[LDA] SnZn2HgS4 (P-42m, no. 111) (remark: doubtful: the cell and its end members may not have kept one structure): energy of mixing from SnHg3S4 and SnZn3S4 in the P-43m structure = -8.881 meV/atom